{"compound": "Ba3SrSnS5", "space_group": "No. 8", "method": "r2SCAN", "remark": "doubtful", "effective mass of electrons [m₀]": 0.30}
{"compound": "Y3CuSiS7", "space_group": "P63", "system": "Te substituting for S (site 1 of 3), 1 in 28", "method": "DD-r²SCANH", "computed largest energy gap near the Fermi level [eV]": 2.998, "computed highest occupied to lowest unoccupied eigenvalue gap [eV]": 2.998}
{"compound": "CaZn2P2(10-11) slab", "space_group": "No. 164", "system": "9.2 Å thick film", "method": "vdW-DF2", "electron affinity [eV]": 4.05}
{"compound": "Ti3VC2P2", "space_group": "P3m1", "method": "PET-MAD-S 1.6 (machine-learned potential)", "Hill-averaged shear modulus GH [GPa]": 136.0, "modulus of elasticity (Hill average) [GPa]": 328.5, "C11 [GPa]": 320.0, "C12 [GPa]": 102.7, "C13 [GPa]": 117.7, "C33 [GPa]": 378.6}
{"compound": "palmierite-type Ba3Nb2O8", "space_group": "No. 166", "method": "SevenNet-l3i5+D3(BJ) (machine-learned potential)", "E_f [eV atom⁻¹]": -2.88}
{"compound": "tetragonal lithium lutetium fluoride", "method": "WC", "E_f [eV atom⁻¹]": -3.84}
{"compound": "Nb3W13", "space_group": "Amm2", "method": "PBEsol", "E_f [eV atom⁻¹]": -0.05}
{"compound": "MgPt4Ni2Pd2", "space_group": "Imm2", "method": "HSE06", "magnetic moment per atom [μB per atom]": 0.39}
{"compound": "Ni3InAl2", "system": "(110) film, film thickness ~8 Å, plane indexed on the ordered lattice, Si replacing the outermost Al atoms", "method": "PBEsol", "average distance from each atom to its closest neighbor [angstrom]": 2.434, "thickness between the outermost atoms [angstrom]": 6.819, "distance from a substituent to the closest unsubstituted atom of the slab [angstrom]": 2.348}
{"compound": "Nb2W2Mo3(100) slab", "space_group": "No. 12", "system": "14.9 Å thick film", "method": "r2SCAN", "average distance from each atom to its closest neighbor [angstrom]": 2.700, "geometric slab thickness excluding atomic radii [angstrom]": 13.96, "separation of the closest pair of atoms [angstrom]": 2.636}
{"compound": "Ca2AgAl7", "space_group": "No. 115", "system": "copper at the silver position, 1 out of 4", "method": "r2SCAN", "substitution energy E_sub [eV]": 0.08}
{"compound": "LaFe2Si(11-20) slab", "space_group": "No. 166", "system": "8.1 Å thick film", "method": "PBEsol", "surface energy γ [J m⁻²]": 1.79}
{"compound": "AuAl", "space_group": "No. 62", "method": "MGGAC", "near-Fermi-level density of states (DOS, window half-width ≈ 0.2 eV) [states/eV per atom]": 0.223}
{"compound": "Y2RuNi(110) slab", "space_group": "No. 123", "system": "11.9 Å thick film", "method": "v2-sregTM", "WF [eV]": 3.61}
{"compound": "YZn4Ga", "space_group": "No. 65", "method": "r2SCAN", "cell parameter a [angstrom]": 5.235, "cell length b [angstrom]": 9.309, "c-axis length [angstrom]": 4.144, "ρ [g/cm3]": 6.910, "average distance from each atom to its closest neighbor [angstrom]": 2.642, "Ga–neighbour distance averaged over the 8 closest atoms [angstrom]": 2.653}
{"compound": "Pd2ZnIn", "space_group": "No. 123", "system": "magnesium at the indium position, 1 out of 8", "method": "SevenNet-l3i5 (machine-learned potential)", "substitution energy E_sub [eV]": -0.82}
{"compound": "YScNb2O8", "space_group": "No. 3", "method": "PBEsol", "hole effective mass (harmonic mean over directions) [m₀]": 2.247}
{"compound": "CsTe", "space_group": "No. 55", "system": "bismuth at the tellurium position, 1 out of 16", "method": "PET-OMat-S+D3(BJ) (machine-learned potential)", "substitution energy E_sub [eV]": 1.26}
{"compound": "Ta6VFe(100) slab", "space_group": "No. 139", "system": "6.7 Å thick film", "method": "GAM", "computed bandgap energy [eV]": 0.00}
{"compound": "SrPb2O2Cl2", "space_group": "C2/m", "method": "r²SCAN+rVV10", "computed bandgap energy [eV]": 2.73}
{"compound": "ordered MoP1.5As0.5(010) slab", "space_group": "No. 8", "system": "4.7 Å thick film", "method": "BEEF-vdW", "remark": "doubtful: it includes the strain energy of another functional's geometry", "surface energy γ [J m⁻²]": 2.07}
{"compound": "La2Ir2Cu", "space_group": "C2/m", "system": "Ba substituting for La, 1 in 12", "method": "r2SCAN", "cell parameter a [angstrom]": 9.617, "cell length b [angstrom]": 5.816, "c-axis length [angstrom]": 4.304, "⟨dNN⟩ (dopant site, 15-fold coordination) [angstrom]": 3.387, "relative change in volume per atom [%]": 0.750}
{"compound": "Mg3Y3Cu2Ga", "space_group": "No. 157", "method": "LDA", "near-Fermi-level density of states (DOS, window half-width ≈ 0.4 eV) [states/eV per atom]": 0.748}
{"compound": "TaAs (tantalum arsenide)", "space_group": "No. 109", "system": "lead at the tantalum position, 1 out of 18", "method": "MS0", "remark": "doubtful: it includes the strain energy of another functional's geometry", "substitution energy E_sub [eV]": 4.68}